Simulation summary

DFT (PBE) run on CoP2 (P21/c), (010) surface, 5.5 Å film finished: surface energy σ = 1.49 J/m^2
DFT (PBE) run on SiO2 (Pna21), (010) surface, 10.7 Å film finished: surface energy σ = 1.87 J/m^2; vs expt.: SiO2 (amorphous): mean surface energy 0.27 J/m² (surface enthalpy)
vdW-DF-cx run on KCaCO3F (P-6m2, hexagonal), (11-20) facet, slab thickness = 7.7 Å finished: surface energy σ = 0.65 J/m^2
WC run on ZrCuSi2 (P4/nmm, tetragonal), (100) facet, slab thickness = 5.5 Å (remark: doubtful: it includes the strain energy of another functional's geometry) finished: surface energy σ = 2.24 J/m^2
DFT (PBE) run on phenacite-type germanium(IV) nitride, (0001) facet, slab thickness = 7.7 Å (remark: doubtful: it includes the strain energy of another functional's geometry) finished: surface energy σ = 1.92 J/m^2
DFT-LDA run on Ge5Si2C3 (R3m, rhombohedral), (11-20) facet, slab thickness = 6.9 Å (remark: doubtful: it includes the strain energy of another functional's geometry) finished: surface energy σ = 0.98 J/m^2
DFT (r2SCAN) run on MoPAs (Cmc21, orthorhombic), (010) facet, slab thickness = 11.6 Å (remark: doubtful: it includes the strain energy of another functional's geometry) finished: surface energy σ = 1.07 J/m^2
rev-vdW-DF2 run on epsilon-iron monosilicide (P213, cubic), (001) facet, slab thickness = 6.7 Å (remark: doubtful: it includes the strain energy of another functional's geometry) finished: surface energy σ = 2.71 J/m^2
DFT (PBEsol) run on beta-trisilicon tetranitride, (0001) facet, slab thickness = 5.8 Å finished: surface energy σ = 2.81 J/m^2; vs expt.: Si3N4 (phase not stated): mean surface energy 1.8 J/m² (clean powder)
DFT (PBEsol) run on CoNiGeSi (Pmn21), (010) surface, 15.8 Å film finished: surface energy σ = 2.39 J/m^2
DFT (PBEsol) run on Ru (ruthenium metal), (10-10) facet, slab thickness = 9.3 Å finished: surface energy σ = 3.42 J/m^2
DFT (PBE) run on CoSi2 (P-3m1), (11-20) surface, 5.6 Å film finished: surface energy σ = 1.39 J/m^2
DFT (PBE) run on zinc-blende GaAs (F-43m), (110) surface, 14.2 Å film finished: surface energy σ = 0.57 J/m^2; vs expt.: surface energy 0.87 J/m² ((110) face, fracture energy, fracture experiments)
CHGNet 0.3.0 (machine-learned potential) run on rock salt lead(II) selenide, (110) facet, slab thickness = 6.6 Å finished: surface energy σ = 0.21 J/m^2
DFT (PBEsol) run on In2Bi (P63/mmc, hexagonal), (11-20) facet, slab thickness = 8.1 Å finished: surface energy σ = 0.38 J/m^2
PBEsol+D3(BJ) run on Cu (copper), (110) facet, slab thickness = 5.1 Å (remark: doubtful: it includes the strain energy of another functional's geometry) finished: surface energy σ = 2.82 J/m^2; vs expt.: Cu (Fm-3m): mean surface energy 1.65 J/m² (solid-vapor)
non-SCC DFTB+LJ (tight binding) run on cubic boron nitride, (110) facet, slab thickness = 11.5 Å finished: surface energy σ = 1.73 J/m^2
rSCAN run on NbAs2 (niobium diarsenide) (C2/m, monoclinic), (100) facet, slab thickness = 12.3 Å (remark: doubtful: it includes the strain energy of another functional's geometry) finished: surface energy σ = 1.54 J/m^2
DFT (PBEsol) run on WSnO4 (Cmmm, orthorhombic), (100) facet, slab thickness = 6.8 Å finished: surface energy σ = 1.00 J/m^2
DFT (PBEsol) run on InGaN2 (R-3m), (11-20) surface, 7.8 Å film finished: surface energy σ = 1.67 J/m^2
DFT-LDA run on MnFe3 (P-6m2, hexagonal), (11-20) facet, slab thickness = 4.9 Å (remark: doubtful: it includes the strain energy of another functional's geometry) finished: surface energy σ = 4.63 J/m^2
DFT (PBEsol) run on BNbO4 (I41/amd), (110) surface, 6.7 Å film (remark: doubtful: it includes the strain energy of another functional's geometry) finished: surface energy σ = 1.46 J/m^2
DFT (r2SCAN) run on TiCo (Pm-3m), (110) surface, 4.1 Å film (remark: doubtful: it includes the strain energy of another functional's geometry) finished: surface energy σ = 2.18 J/m^2
rev-vdW-DF2 run on Mg2ZnPd (Fm-3m, cubic), (110) facet, slab thickness = 11.4 Å (remark: doubtful: it includes the strain energy of another functional's geometry) finished: surface energy σ = 1.01 J/m^2
DFT (PBE) run on MnNiSeTe (P3m1, trigonal), (11-20) facet, slab thickness = 7.8 Å (remark: doubtful) finished: surface energy σ = 0.17 J/m^2
DFT (PBEsol) run on Al4PAs2Sb (Cm), (010) surface, 10.2 Å film finished: surface energy σ = 0.74 J/m^2
DFT (PBEsol) run on ZrTiNbN3 (Imm2, orthorhombic), (010) facet, slab thickness = 8.9 Å (remark: doubtful: it includes the strain energy of another functional's geometry) finished: surface energy σ = 1.59 J/m^2
PET-MAD-S 1.6 (machine-learned potential) run on Zr4CN (Cmmm, orthorhombic), (010) facet, slab thickness = 11.5 Å finished: surface energy σ = 2.14 J/m^2
DFT (r2SCAN) run on MnCoB4 (Pmm2, orthorhombic), (110) facet, slab thickness = 9.4 Å (remark: doubtful: it includes the strain energy of another functional's geometry) finished: surface energy σ = 2.45 J/m^2
DFT (PBEsol) run on CsCNS (Pnma, orthorhombic), (100) facet, slab thickness = 4.1 Å (remark: doubtful: it includes the strain energy of another functional's geometry) finished: surface energy σ = 0.10 J/m^2
DFT (PBE) run on MnP-type platinum monosilicide, (001) facet, slab thickness = 5.9 Å (remark: doubtful: it includes the strain energy of another functional's geometry) finished: surface energy σ = 1.58 J/m^2
LDA (VWN) run on TiN (titanium mononitride), (001) facet, slab thickness = 8.5 Å (remark: doubtful: it includes the strain energy of another functional's geometry) finished: surface energy σ = 1.81 J/m^2